First-principles data

Calculations on Cr single atom + V_Se(top) + V_Se(bottom), nearest pair, in free-standing 1T-PtSe2 monolayer with r2SCAN+rVV10 (remark: this method missed its lab check; may not be converged) yield an E_TS (through-sheet penetration, free atom = 0) of -3.22 eV, a transition-state energy for passing through the sheet, relative to bulk Cr of 0.53 eV and an energy at the top of the pass-through path measured from the adatom state on the pristine monolayer of -1.54 eV. With HSE06+rVV10 on r2SCAN+rVV10 geometries, we obtain for one Mo atom on free-standing pristine monolayer 1H-WSe2 (remark: the same calculation in r2SCAN+rVV10 missed its lab check) an E_TS (through-sheet penetration, free atom = 0) of 0.64 eV.